Calculated properties

Task: estimate the r2SCAN+rVV10 result for an O vacancy near the interface of SiO$_{2}$ on the polar faces of Al$_{0.25}$Ga$_{0.75}$N (1.1 Å into the amorphous SiO2 from interface 2, the N face, (000-1), of Al0.25Ga0.75N against SiO2, total charge 0, reaction: Si-Si + H2O → Si-OH + H-Si) (remark: one path at one site in one model; the bonds that change differ from those named; an end point may not be fully relaxed; the path dips below its end; not checked against measurements).
Answer: FS energy referenced to the separated reactants, neutral site and gas-phase H$_{2}$O -0.46 eV